DFT results

At the LAK on r2SCAN geometries level, an In atom (bonded to 6 O; 3.89 Å from the defect) at an O vacancy holding one H (charge -1; as H on metal; the missing O was bonded to 3 In; nearest metals In at 2.1 Å, In at 2.1 Å, In at 2.2 Å, Ga at 3.3 Å and In at 3.3 Å) in amorphous In-Ga-Zn oxide (In:Ga:Zn = 2:1:2) (remark: such values missed their lab check, which had only other elements; a learned potential made the glass; metals trap two of the electrons, and in HSE06 such forms are almost never as stable as charge +1) shows a quadrupole coupling C_Q of ¹¹⁵In of 265 MHz.

At the RPBE//r2SCAN+rVV10 level, the reaction Pt(MeCp)Me3 → C9H15Pt* + H* (dissociative adsorption) on Ru(0001)-(2×2)-O surface (0.25 ML, hcp sites) (surface supercell of 1.01 nm²) (remark: r2SCAN+rVV10 missed its lab check on barriers) shows an activation barrier (from the adsorbed state) of 1.47 eV, a transition-state energy (relative to the separated reactants) of 1.83 eV, a reverse barrier of 0.09 eV and an overall barrier (largest rise from any state to a later one) of 1.83 eV.

According to ωB97M-V//r2SCAN+rVV10, the reaction O-H* + Hf(NMe2)4 → O-Hf(NMe2)3* + HNMe2 (Hf(NMe2)4 = tetrakis(dimethylamido)hafnium) at a full inhibitor layer of benzenethiol (bound by PhSH + OH* → C6H5S* + H2O; 4.2 per nm²) on amorphous HfO2 with 6.7 OH per nm² (1.19 nm² cell) (remark: not checked against measurements; a surface atom is drawn up, over an unknown barrier; one patch of a glass that a learned potential made; other bonds change too) has a reaction energy (from the separated reactants to the separated products) of 0.57 eV.

According to ωB97X-D3(BJ), gaseous SiF(NH2)2⁺ (singlet, cation of: diamidofluorosilicon) has a Hirshfeld charge on the Si atom of 0.84 e, a Hirshfeld charge on the F atom of -0.11 e and a Hirshfeld charge on each amido ligand of 0.14 e.

At the RPBE on rescaled r2SCAN geometries (VASP) level, substitutional Ag on the Au site at the (111) intrinsic stacking fault in cubic gold (Fm-3m) (with respect to the same site in the bulk) (remark: not checked against measurements) shows a site energy (1.2 Å from the fault's middle, in hexagonal stacking) of 0.000 eV and a site energy (3.6 Å from the fault's middle, in cubic stacking) of -0.001 eV.

At the HSE06 on r2SCAN geometries level, a Ga atom (bonded to 4 O at 1.84 to 1.86 Å) in low-density non-crystalline InGaZnO4 (mass density 5.53 g/cm³) (pristine, quenched model 6) (remark: such values missed their lab check; a learned potential made the glass) shows a quadrupole coupling C_Q of ⁷¹Ga of -18.1 MHz.

According to rev-vdW-DF2//r2SCAN+rVV10, the etch step (*Si)2(*SiF)SiF → the surface without it + SiF2(g) (SiF2 leaving, with its neighbour's F) on F-terminated Si(100)-(2×1), one F per dimer atom (cell area 1.18 nm²) (remark: r2SCAN+rVV10 missed its lab check on barriers; for the first to leave a perfect terrace; other bonds change too; the products lie above the transition state; the saddle covers only part of the step) has an overall barrier (largest rise from any state to a later one, desorption included) of 4.13 eV.

According to transition-state theory on r2SCAN+rVV10, the reaction MoCl5 → MoCl4* + Cl* on bare TiN(100) (1.16 nm² cell, gas at 10 Pa) (remark: this method missed its lab check on sticking probabilities) has a Arrhenius activation energy of the reaction from the adsorbed state (250 °C) of 0.94 eV, a log10 of the prefactor of the reaction from the adsorbed state in s⁻¹ (250 °C) of 12.8, a log10 of the rate constant of the reaction from the adsorbed state in s⁻¹ (250 °C) of 3.7, a log10 of the reverse rate constant in s⁻¹ (250 °C) of 1.5 and a log10 of the forward rate per site in s⁻¹, ignoring the reverse reaction (250 °C) of 3.6.

According to scalar-relativistic MP2, an isolated Ni⁰–Rh⁰ atom pair (lowest electronic state found, relative to the separated-atom limit) (remark: not checked against measurements) has an interaction energy (0.3 Å apart) of 8033.9 eV, an interaction energy (0.35 Å apart) of 5397.1 eV, an interaction energy (0.4 Å apart) of 3739.4 eV, an interaction energy (0.45 Å apart) of 2674.8 eV, an interaction energy (0.5 Å apart) of 1964.9 eV and an interaction energy (0.6 Å apart) of 1031.8 eV.

According to r2SCAN on r2SCAN+rVV10 geometries, a Cl atom (in Cl4Ta; bonded to Ta; one of 2 alike) of reacted TaCl5 (split into Cl4Ta (on Mo and O) and Cl (on Mo)) on Mo(110) with one threefold-site O atom per two top-layer Mo atoms (2×1 periodicity) (areal coverage of 0.89 per square nanometer) (remark: other products may be lower) has a Bader charge of Cl (ground state) of -0.54 e, a Bader charge of Cl (with the core hole, counting its charge) of 0.04 e, an adsorbate's gain of Bader electrons with the core hole (which overstates the charge transfer) of 0.79 and a range of the initial-state Cl 2p3/2 shifts over the like atoms (highest less lowest) of 0.06 eV.

According to HSE06 on r2SCAN geometries, an O atom (bonded to 2 In and 2 Ga; to 2 In and 1 Ga without the defect; 3.95 Å from the defect) at interstitial H (charge -1; as a hydroxyl; nearest metals Zn at 2.4 Å, In at 2.7 Å, In at 2.8 Å, Ga at 2.8 Å and Ga at 3.0 Å) in amorphous 1:3:2 indium-gallium-zinc oxide (remark: such values missed their lab check; a learned potential made the glass; it may ionize in a larger cell; metals trap two of the electrons, and in HSE06 such forms are almost never as stable as charge +1) has a quadrupole coupling C_Q of ¹⁷O of -2.82 MHz.

According to RPBE-D3//r2SCAN+rVV10, trimethylsiloxy-functionalized α-cristobalite SiO2(101) (2.4 OSiMe3 and 2.4 OH per nm²) with adsorbed O3 (coverage 0.61 per nm², reacted: CH3O3 (with CH3 from the surface, on Si), 1 O-O bond opened and 1 O-O bond formed) (remark: not checked against measurements; one of several forms of this termination; other products may be lower) has a reactive adsorption energy from the gas (negative if exothermic) of -2.48 eV.